DFT results

DFT (r2SCAN) gives Zr2Si/Ge(110) a specific interface energy γ_i of 0.32 J/m2.
DFT (r2SCAN) gives IrO2/6H-SiC(000-1) a specific interface energy γ_i of -2.69 J/m2.
DFT (r2SCAN) gives Ni2P on Ge(111) a specific interface energy γ_i of 0.73 J/m2.
DFT (r2SCAN) predicts that YIr/Ge(110) has a specific interface energy γ_i of -0.75 J/m2.